Calculated properties

## amorphous In-Ga-Zn oxide (In:Ga:Zn = 2:2:1), Ga atom (bonded to 5 O at 1.90 to 1.97 Å), defect-free, quenched sample 3
HSE06 on r2SCAN geometries results
remark: such values missed their lab check; a learned potential made the glass
quadrupole coupling C_Q of ⁷¹Ga: 14.1 MHz

## InGaZnO4 in the amorphous state, Ga atom (with a share of the trapped electrons; neighbours O at 1.86, 1.88 and 1.97 Å; nearest metal Zn at 2.32 Å; 2.62 Å from the defect) at an O vacancy holding one H (charge -1; as H on metal; the missing O was bonded to 1 Ga and 2 Zn; nearest metals Zn at 1.9 Å, Ga at 2.0 Å, Zn at 2.1 Å, Ga at 2.6 Å and Zn at 2.9 Å)
r2SCAN results
remark: such values missed their lab check; a learned potential made the glass; metals trap two of the electrons, and in HSE06 such forms are almost never as stable as charge +1; includes a lasting rearrangement of the glass
quadrupole coupling C_Q of ⁷¹Ga: -24.9 MHz
field-gradient asymmetry η: 0.86

## gallium zinc oxide (amorphous, 1 Ga per 5 Zn), Ga atom (bonded to 4 O; 3.78 Å from the defect) at an O vacancy holding one H (charge +1; as H on metal; the missing O was bonded to 4 Zn; nearest metals Zn at 1.8 Å, Zn at 1.9 Å, Zn at 1.9 Å, Zn at 2.7 Å and Ga at 3.8 Å)
r2SCAN results
remark: such values missed their lab check; a learned potential made the glass
quadrupole coupling C_Q of ⁷¹Ga: 29.7 MHz
field-gradient asymmetry η: 0.71

## amorphous oxide with a metal composition of In:Ga:Zn = 3:1:2, Ga atom (bonded to 4 O; 3.68 Å from the defect) at interstitial H (charge -1; as H on metal; nearest metals Zn at 1.6 Å, In at 2.1 Å, Zn at 2.6 Å, Zn at 2.7 Å and Zn at 3.1 Å)
r2SCAN results
remark: such values missed their lab check; a learned potential made the glass; usually not the lowest form at this charge; the sign means little, as η is near 1
quadrupole coupling C_Q of ⁷¹Ga: 13.5 MHz
field-gradient asymmetry η: 0.99

## amorphous In-Ga-Zn oxide (In:Ga:Zn = 4:2:3), Ga atom (bonded to 4 O; 3.68 Å from the defect) at an O vacancy (charge +2; the missing O was bonded to 2 In and 1 Ga; nearest metals In at 2.3 Å, In at 2.3 Å, Ga at 2.4 Å, Zn at 2.6 Å and Zn at 3.4 Å)
HSE06 on r2SCAN geometries results
remark: such values missed their lab check; a learned potential made the glass
quadrupole coupling C_Q of ⁷¹Ga: 13.6 MHz

## amorphous oxide with a metal composition of In:Ga:Zn = 1:3:2, Ga atom (bonded to 4 O; 3.98 Å from the defect) at interstitial H (charge +1; as a hydroxyl; nearest metals Ga at 2.3 Å, Zn at 2.4 Å, Zn at 2.7 Å, Zn at 2.7 Å and Ga at 3.2 Å)
LAK on r2SCAN geometries results
remark: such values missed their lab check; a learned potential made the glass
quadrupole coupling C_Q of ⁷¹Ga: 31.0 MHz

## Ga2O3 in the amorphous state, Ga atom (bonded to 4 O; 3.90 Å from the defect) at interstitial H (charge -1; as a hydroxyl; nearest metals Ga at 2.4 Å, Ga at 2.5 Å, Ga at 2.5 Å, Ga at 2.6 Å and Ga at 2.9 Å)
LAK on r2SCAN geometries results
remark: such values missed their lab check; a learned potential made the glass; metals trap two of the electrons, and in HSE06 such forms are almost never as stable as charge +1
quadrupole coupling C_Q of ⁷¹Ga: 32.5 MHz

## indium gallium oxide (amorphous, 1 In per 1 Ga), Ga atom (neighbours O at 1.79, 1.83, 1.92, 1.99 and 2.12 Å; nearest metal Ga at 2.88 Å; 2.44 Å from the defect) at interstitial H (charge +1; as a hydroxyl; nearest metals Ga at 2.4 Å, In at 2.6 Å, Ga at 2.9 Å, In at 3.0 Å and In at 3.2 Å)
LAK on r2SCAN geometries results
remark: such values missed their lab check; a learned potential made the glass
quadrupole coupling C_Q of ⁷¹Ga: -30.0 MHz
field-gradient asymmetry η: 0.18

## indium gallium oxide (amorphous, 1 In per 5 Ga), Ga atom (bonded to 4 O at 1.84 to 1.89 Å), defect-free, melt-quenched sample 2
r2SCAN results
remark: such values missed their lab check; a learned potential made the glass
quadrupole coupling C_Q of ⁷¹Ga: -14.3 MHz
field-gradient asymmetry η: 0.41

## amorphous oxide with a metal composition of In:Ga:Zn = 1:1:4, Ga atom (bonded to 4 O; 3.22 Å from the defect) at an O vacancy (charge +2; the missing O was bonded to 2 Ga and 1 Zn; nearest metals Zn at 2.6 Å, Ga at 3.0 Å, Zn at 3.1 Å, Ga at 3.1 Å and In at 3.1 Å)
LAK on r2SCAN geometries results
remark: such values missed their lab check; a learned potential made the glass; includes a lasting rearrangement of the glass; the sign means little, as η is near 1
quadrupole coupling C_Q of ⁷¹Ga: -10.5 MHz

## amorphous oxide with a metal composition of In:Ga:Zn = 2:1:1, Ga atom (bonded to 4 O at 1.82 to 1.88 Å), defect-free, melt-quenched sample 4
r2SCAN results
remark: such values missed their lab check; a learned potential made the glass
quadrupole coupling C_Q of ⁷¹Ga: 5.9 MHz
field-gradient asymmetry η: 0.89

## amorphous In-Ga-Zn oxide (In:Ga:Zn = 5:1:6), Ga atom (bonded to 4 O at 1.81 to 1.88 Å), defect-free, quenched sample 2
r2SCAN results
remark: such values missed their lab check; a learned potential made the glass
quadrupole coupling C_Q of ⁷¹Ga: -23.0 MHz
field-gradient asymmetry η: 0.85

## gallium zinc oxide (amorphous, 1 Ga per 1 Zn), Ga atom (bonded to 4 O; 2.14 Å from the defect) at an O vacancy (charge 0; the missing O was bonded to 2 Ga and 1 Zn; nearest metals Ga at 1.4 Å, Zn at 1.8 Å, Ga at 2.1 Å, Ga at 3.3 Å and Zn at 3.3 Å)
HSE06 on r2SCAN geometries results
remark: such values missed their lab check; a learned potential made the glass
quadrupole coupling C_Q of ⁷¹Ga: 22.6 MHz

## amorphous oxide with a metal composition of In:Ga:Zn = 3:1:1, Ga atom (with a share of the trapped electrons; neighbours O at 1.85, 1.87 and 1.98 Å; nearest metal In at 2.67 Å; 4.91 Å from the defect) at an O vacancy holding one H (charge -1; as H on metal; the missing O was bonded to 3 In and 1 Ga; nearest metals Ga at 1.7 Å, In at 2.4 Å, In at 2.6 Å, In at 2.9 Å and In at 3.4 Å)
r2SCAN results
remark: such values missed their lab check; a learned potential made the glass; it may ionize in a larger cell; metals trap two of the electrons, and in HSE06 such forms are almost never as stable as charge +1; includes a lasting rearrangement of the glass; the sign means little, as η is near 1
quadrupole coupling C_Q of ⁷¹Ga: 18.3 MHz
field-gradient asymmetry η: 0.96

## indium gallium oxide (amorphous, 2 In per 1 Ga), Ga atom (bonded to 4 O at 1.81 to 1.92 Å), defect-free, melt-quenched sample 1
r2SCAN with semicore states results
remark: such values missed their lab check; a learned potential made the glass
quadrupole coupling C_Q of ⁷¹Ga: -26.3 MHz

## indium gallium oxide (amorphous, 1 In per 2 Ga), Ga atom (bonded to 4 O; 3.63 Å from the defect) at an O vacancy (charge +2; the missing O was bonded to 2 In and 2 Ga; nearest metals In at 2.1 Å, Ga at 2.4 Å, Ga at 2.5 Å, In at 2.5 Å and Ga at 3.6 Å)
LAK on r2SCAN geometries results
remark: such values missed their lab check; a learned potential made the glass
quadrupole coupling C_Q of ⁷¹Ga: -9.4 MHz

## amorphous In-Ga-Zn oxide (In:Ga:Zn = 1:3:6), Ga atom (bonded to 4 O at 1.81 to 1.90 Å), defect-free, quenched sample 4
r2SCAN results
remark: such values missed their lab check; a learned potential made the glass
quadrupole coupling C_Q of ⁷¹Ga: -14.3 MHz
field-gradient asymmetry η: 0.37

## gallium zinc oxide (amorphous, 5 Ga per 1 Zn), Ga atom (bonded to 5 O at 1.84 to 2.18 Å), defect-free, melt-quenched sample 2
r2SCAN results
remark: such values missed their lab check; a learned potential made the glass; the sign means little, as η is near 1
quadrupole coupling C_Q of ⁷¹Ga: 15.4 MHz
field-gradient asymmetry η: 0.93

## amorphous oxide with a metal composition of In:Ga:Zn = 1:2:1, Ga atom (bonded to 5 O; 3.87 Å from the defect) at an O vacancy (charge +2; the missing O was bonded to 1 In and 2 Ga; nearest metals In at 1.8 Å, Ga at 1.9 Å, Ga at 2.2 Å, Ga at 3.5 Å and Zn at 3.7 Å)
r2SCAN results
remark: such values missed their lab check; a learned potential made the glass; includes a lasting rearrangement of the glass
quadrupole coupling C_Q of ⁷¹Ga: 18.7 MHz
field-gradient asymmetry η: 0.42